With r2SCAN+rVV10, we obtain for a top Ba atom (originally bonded to 7 F) carrying 2 Me2amd (the surface has 2 F fewer; Me2amd = N,N'-dimethylacetamidinate) on (111)-oriented BaF2 surface (1.48 nm^2 surface supercell) a net Bader charge on the Ba atom of 1.67 e, a total ligand charge by Bader partitioning of -1.63 e, an outward displacement Δz of the barium atom of 0.13 Å, a shortest Ba–surface bond length of 2.61 Å and a number of unbroken bonds between the Ba atom and the surface of 5.